First-principles data

r2SCAN gives a substitutional germanium impurity at the silicon site neighboring a substitutional nitrogen impurity at the oxygen site in low quartz (SiO₂) (charge 0, C1 symmetry, atom: the defect's N, with 1 Si and 1 Ge as neighbours) a largest wavenumber from the one-atom partial Hessian (rest of the lattice frozen) of 905 cm⁻¹, a ν̃_E (intermediate-stiffness axis, all other atoms fixed) of 455 cm⁻¹ and a lowest vibrational wavenumber from the single-atom partial Hessian (all other atoms frozen) of 275 cm⁻¹.
r2SCAN predicts that a vacancy of Hf next to interstitial H in monoclinic HfO2 (P21/c) (charge -3, C1 symmetry, atom: the defect's H, with 1 O as neighbours) has a largest wavenumber from the one-atom partial Hessian (rest of the lattice frozen) of 3212 cm⁻¹, a ν̃_E (intermediate-stiffness axis, all other atoms fixed) of 983 cm⁻¹ and a lowest vibrational wavenumber from the single-atom partial Hessian (all other atoms frozen) of 689 cm⁻¹.
r2SCAN gives Bi on Si's site next to interstitial N in diamond cubic Si (Fd-3m) (charge 0, Cs symmetry, atom: the defect's N, with 3 Si as neighbours) a largest wavenumber from the one-atom partial Hessian (rest of the lattice frozen) of 926 cm⁻¹, a ν̃_E (intermediate-stiffness axis, all other atoms fixed) of 578 cm⁻¹ and a lowest vibrational wavenumber from the single-atom partial Hessian (all other atoms frozen) of 245 cm⁻¹.
r2SCAN gives a silicon antisite on the carbon site in 4H-SiC (4H polytype, charge 0, C3v symmetry, atom: the defect's Si, with 4 Si as neighbours) a largest wavenumber from the one-atom partial Hessian (rest of the lattice frozen) of 529 cm⁻¹, a ν̃_E (intermediate-stiffness axis, all other atoms fixed) of 520 cm⁻¹ and a lowest vibrational wavenumber from the single-atom partial Hessian (all other atoms frozen) of 519 cm⁻¹.
r2SCAN predicts that a nitrogen antisite on the oxygen site neighboring an oxygen vacancy in sinoite (Si₂N₂O) (charge +1, Cs symmetry, atom: the defect's N, with 2 Si as neighbours) (remark: the structure may be metastable in r2SCAN) has a largest wavenumber from the one-atom partial Hessian (rest of the lattice frozen) of 1216 cm⁻¹, a ν̃_E (intermediate-stiffness axis, all other atoms fixed) of 438 cm⁻¹ and a lowest vibrational wavenumber from the single-atom partial Hessian (all other atoms frozen) of 295 cm⁻¹.
r2SCAN gives a substitutional carbon impurity at the boron site neighboring a hydrogen interstitial in zinc-blende BN (charge +1, C3v symmetry, atom: the defect's H, with 1 N and 1 C as neighbours) a largest wavenumber from the one-atom partial Hessian (rest of the lattice frozen) of 2610 cm⁻¹, a ν̃_E (intermediate-stiffness axis, all other atoms fixed) of 1119 cm⁻¹ and a lowest vibrational wavenumber from the single-atom partial Hessian (all other atoms frozen) of 1117 cm⁻¹.
r2SCAN gives Si on Ga's site next to Si on Ga's site in InGaZnO4 (P2/m) (Ga and Zn ordered in rows, charge +2, Ci but nearly C2h symmetry, atom: the other of the defect's two Si, with 4 O as neighbours) a largest wavenumber from the one-atom partial Hessian (rest of the lattice frozen) of 669 cm⁻¹, a ν̃_E (intermediate-stiffness axis, all other atoms fixed) of 633 cm⁻¹ and a lowest vibrational wavenumber from the single-atom partial Hessian (all other atoms frozen) of 574 cm⁻¹.
r2SCAN gives a carbon interstitial in beta-Si₃N₄ (charge +3, Cs symmetry, atom: the defect's C, with 3 N and 2 Si as neighbours) a largest wavenumber from the one-atom partial Hessian (rest of the lattice frozen) of 1057 cm⁻¹, a ν̃_E (intermediate-stiffness axis, all other atoms fixed) of 1024 cm⁻¹ and a lowest vibrational wavenumber from the single-atom partial Hessian (all other atoms frozen) of 621 cm⁻¹.